| Formula | Space group | System | Method | Remark | Result |
|---|---|---|---|---|---|
| free-standing brookite TiO2 nanosheet with (001) faces and 6 cation layers | - | indexing cell: 9.2 × 5.4 × 5.1 Å, surface substitution: O → 2 F, count on each face: 2 per 50 Å² cell | r²SCAN+rVV10 | not checked against measurements | surface energy (mean of both faces, relative to the crystal and free HF and H2O at 0 K) 0.03 J/m2; substitution energy per O replaced with 2 F, relative to the clean slab, with HF as reactant and H2O as by-product (negative if exothermic) -2.136 eV; magnitude of the vacuum-level step across the film 0.26 eV; change in ionization potential relative to the bare film (from the bulk VBM, averaged over both surfaces) 0.63 eV |
| a free-standing (100) film of 6 cation layers cut from monoclinic (P21/c) ZrO2 | - | with 1 × (O replaced by 2 F) on each face per 28 Å² cell | HSE06 on r²SCAN+rVV10 geometries | not checked against measurements | surface energy (mean of both faces, relative to the crystal and free HF and H2O at 0 K) 0.30 J/m2; E_rel w.r.t. bulk monoclinic P21/c, HF(g) and H2O(g) at 0 K 86.2 meV per cation; substitution energy per O replaced with 2 F, relative to the clean slab, with HF as reactant and H2O as by-product (negative if exothermic) -2.290 eV; magnitude of the vacuum-level step across the film 0.01 eV; change in ionization potential relative to the bare film (from the bulk VBM, averaged over both surfaces) 1.25 eV |
| slab model of the monoclinic HfO2 (010) surface (P21/c, free-standing, 6 cation layers) | - | HCl uptake: 2 per 26 Å² per face | PBEsol on r²SCAN+rVV10 geometries | not checked against measurements | surface energy (mean of both faces, relative to the crystal and free HCl at 0 K) -0.16 J/m2; E_rel w.r.t. monoclinic P21/c bulk and HCl(g) at 0 K -42.8 meV per cation; E_ads per HCl on the clean slab (negative if exothermic) -1.344 eV |
| Pca2_1 Hf0.5Zr0.5O2 (110) slab in vacuum (8 cation layers) | - | polar axis c, Hf and Zr in alternate planes, in-plane lattice relaxed, with areas as cut, bare | PBEsol on r²SCAN+rVV10 geometries | not checked against measurements | surface energy (mean of both faces) 1.58 J/m2; relative energy with the bulk monoclinic (P21/c) phase set to zero 508.4 meV per cation; ΔE_bulk of the parent phase relative to the m-phase (P21/c) 55.8 meV per cation; magnitude of the vacuum-level step across the film 0.00 eV |
| (213) VAl3 surface | No. 139 | outer planes as cut: Al/Al/V/Al at depths of 0.0/0.4/0.7/1.1 Å, axes: 3.8 × 3.8 × 8.3 Å | RPBE//rev-vdW-DF2 | not checked against measurements | surface energy (at mid-range chemical potentials) 1.51 J/m2 |
| free-standing θ-Al2O3(100) slab (C2/m) with 6 cation layers | - | hkl for a 11.8 × 2.9 × 5.6 Å cell, 2×1 in-plane cell, +2 HF per face per 33 Å² | PBEsol on r²SCAN+rVV10 geometries | not checked against measurements | surface energy (mean of both faces, relative to the crystal and free HF at 0 K) -0.36 J/m2; relative energy (bulk R-3c corundum plus free HF at 0 K taken as zero) 33.8 meV per cation; energy of the crystal that it was cut from relative to the bulk α (corundum, R-3c) phase 94.7 meV per cation; E_ads per HF on the clean slab (negative if exothermic) -1.108 eV |
| Pt2Si | I4/mmm | (301) surface, outer planes as cut: Si/Pt/Pt/Si at depths of 0.0/0.3/1.0/1.3 Å, axes: 4.0 × 4.0 × 6.0 Å | r²SCAN+rVV10//rev-vdW-DF2 | not checked against measurements | surface energy (at mid-range chemical potentials) 2.15 J/m2 |
| (111) TiSi2 surface | No. 70 | outer planes as cut: Si/Si/Ti/Ti at depths of 0.0/0.9/1.3/2.2 Å, axes: 4.8 × 8.3 × 8.5 Å | optB88-vdW//rev-vdW-DF2 | not checked against measurements; in this method the crystal is unstable against its neighbouring phases | surface energy 1.61 J/m2 |